Calculated properties

| compound | symmetry | system | theory | remark | result |
|---|---|---|---|---|---|
| monoclinic HfO₂ | P2₁/c | Hf-site vacancy complexed with a H interstitial (V_Hf–Hᵢ), net spin 0 μB at charge +1 and 1 μB at charge 0, in a metastable form at charge 0 | r2SCAN meta-GGA | the carrier changes its orbital on the way; one vibration describes it poorly; from an extrapolated curve; such barriers missed their lab check, and real ones can be far lower | classical electron capture barrier at charge +1 from the configuration coordinate diagram 0.00 eV |
| GaN | - | Fe on the Ga site complexed with In on the Ga site (Fe_Ga–In_Ga), net spin 5 μB at charge 0 and 4 μB at charge -1, in a metastable form at charge -1 | r2SCAN meta-GGA | one charge would lose its carrier to a band; such barriers missed their lab check, and real ones can be far lower | classical electron capture barrier at charge 0 from the configuration coordinate diagram 0.19 eV; Marcus barrier for conduction-band electron capture by the 0 charge state 0.19 eV; hole capture barrier Eb (classical, CCD, initial charge state q = -1) 2.26 eV; non-radiative hole-capture barrier by Marcus theory, starting from charge state -1 2.34 eV |
| rutile TiO₂ | - | Ru on the Ti site (Ru_Ti), net spin 1 μB at charge -1 and 0 μB at charge -2 | r2SCAN meta-GGA | depends on the cell's size; such barriers missed their lab check, and real ones can be far lower | classical electron capture barrier at charge -1 from the configuration coordinate diagram 0.00 eV; Marcus barrier for conduction-band electron capture by the -1 charge state 0.00 eV |
| beta-Ga2O3 | C2/m | Al on Ga's site next to a vacancy of O, on the O site with 3 Ga neighbours at a mean 1.91 Å and the Ga site with 6 O neighbours at a mean 2.00 Å, net spin 0 μB at charge +2 and 1 μB at charge +1, in a metastable form at charge +2 | DD-r2SCAN | one charge is never the lowest (negative U); the pair isn't bound at some charges; one vibration describes it poorly; the host also self-traps holes; such barriers missed their lab check, and real ones can be far lower | hole capture barrier Eb (classical, CCD, initial charge state q = +1) 0.98 eV |
| Si | - | substitutional Bi atom complexed with a C interstitial (Bi_Si–Cᵢ), net spin 1 μB at charge 0 and 0 μB at charge -1 | DD-r2SCAN | such barriers missed their lab check, and real ones can be far lower | classical electron capture barrier at charge 0 from the configuration coordinate diagram 0.23 eV; Marcus barrier for conduction-band electron capture by the 0 charge state 0.18 eV; non-radiative hole-capture barrier by Marcus theory, starting from charge state -1 1.29 eV |
| AlN | - | Al interstitial (Alᵢ), net spin 1 μB at charge 0 and 0 μB at charge -1, in a metastable form at charge -1 | HSE06 hybrid DFT | such barriers missed their lab check, and real ones can be far lower | classical electron capture barrier at charge 0 from the configuration coordinate diagram 0.06 eV; Marcus barrier for conduction-band electron capture by the 0 charge state 0.07 eV |
| 4H-SiC | - | Ti on the Si site complexed with a H interstitial (Ti_Si–Hᵢ), on the quasi-cubic site of Si, net spin 1 μB at charge 0 and 0 μB at charge -1, in a metastable form at charge 0 | r2SCAN meta-GGA | one charge is never the lowest (negative U); such barriers missed their lab check, and real ones can be far lower | classical electron capture barrier at charge 0 from the configuration coordinate diagram 1.67 eV; Marcus barrier for conduction-band electron capture by the 0 charge state 2.44 eV; non-radiative hole-capture barrier by Marcus theory, starting from charge state -1 0.01 eV |
| HfZrO4 | Pc | W on Hf's site next to interstitial H, net spin 1 μB at charge +2 and 2 μB at charge +1, in a metastable form at charge +2 | r2SCAN meta-GGA | the pair isn't bound at some charges; the host also self-traps holes; from an extrapolated curve; such barriers missed their lab check, and real ones can be far lower | hole capture barrier Eb (classical, CCD, initial charge state q = +1) 0.78 eV |
| alpha-Al₂O₃ | - | Ag interstitial (Agᵢ), net spin 1 μB at charge +2 and 0 μB at charge +1 | r2SCAN meta-GGA | the same atoms are lower as another defect; from an extrapolated curve; such barriers missed their lab check, and real ones can be far lower | hole capture barrier Eb (classical, CCD, initial charge state q = +1) 0.01 eV |
| bixbyite In₂O₃ | - | N on the O site (N_O), net spin 1 μB at charge 0 and 0 μB at charge -1 | r2SCAN meta-GGA | such barriers missed their lab check, and real ones can be far lower | classical electron capture barrier at charge 0 from the configuration coordinate diagram 0.07 eV; Marcus barrier for conduction-band electron capture by the 0 charge state 0.06 eV |
| InGaZnO4 | P2/m | Ga on Zn's site next to a vacancy of In, with its cations ordered, on the In site with 6 O neighbours at a mean 2.19 Å, net spin 2 μB at charge 0 and 1 μB at charge -1 | HSE06 hybrid DFT | one charge is never the lowest (negative U); the same atoms are lower as another defect; the carrier changes its orbital on the way; from an extrapolated curve; such barriers missed their lab check, and real ones can be far lower | classical electron capture barrier at charge 0 from the configuration coordinate diagram 0.14 eV; Marcus barrier for conduction-band electron capture by the 0 charge state 0.22 eV; hole capture barrier Eb (classical, CCD, initial charge state q = -1) 0.04 eV; non-radiative hole-capture barrier by Marcus theory, starting from charge state -1 0.04 eV |
| α-quartz SiO₂ | P3₂21 | P on the Si site complexed with an O interstitial (P_Si–Oᵢ), net spin 0 μB at charge +1 and 1 μB at charge 0, in a metastable form at charge 0 | DD-r2SCAN | a lower electronic state was found; one vibration describes it poorly; from an extrapolated curve; such barriers missed their lab check, and real ones can be far lower | classical electron capture barrier at charge +1 from the configuration coordinate diagram 0.02 eV |
| cubic Y₂O₃ | Ia3̄ | Si on the Y site (Si_Y), on the Y site with 6 O neighbours at a mean 2.28 Å, net spin 1 μB at charge 0 and 0 μB at charge -1, in a metastable form at charge -1 | r2SCAN meta-GGA | one charge is never the lowest (negative U); a lower electronic state was found; one charge would lose its carrier to a band; such barriers missed their lab check, and real ones can be far lower | classical electron capture barrier at charge 0 from the configuration coordinate diagram 0.27 eV; Marcus barrier for conduction-band electron capture by the 0 charge state 0.26 eV |
| GaAs | - | Mg on the Ga site complexed with a H interstitial (Mg_Ga–Hᵢ), net spin 1 μB at charge -1 and 0 μB at charge -2, in a metastable form at charge -1 | HSE06 hybrid DFT | one charge is never the lowest (negative U); the pair isn't bound at some charges; depends on the cell's size; such barriers missed their lab check, and real ones can be far lower | classical electron capture barrier at charge -1 from the configuration coordinate diagram 0.60 eV |
| monoclinic ZrO2 | P21/c | interstitial O, net spin 1 μB at charge +1 and 0 μB at charge 0 | HISS | one charge is never the lowest (negative U); one vibration describes it poorly; the host also self-traps holes; such barriers missed their lab check, and real ones can be far lower | hole capture barrier Eb (classical, CCD, initial charge state q = 0) 0.02 eV; non-radiative hole-capture barrier by Marcus theory, starting from charge state 0 0.02 eV |
| hexagonal La₂O₃ | - | vanadium on the La site, net spin 3 μB at charge -1 and 4 μB at charge -2, in a metastable form at charge -1 | DD-r2SCAN | it has rearranged away from the named sites; a real capture probably passes through an excited state; such barriers missed their lab check, and real ones can be far lower | classical electron capture barrier at charge -1 from the configuration coordinate diagram 0.02 eV; Marcus barrier for conduction-band electron capture by the -1 charge state 0.03 eV |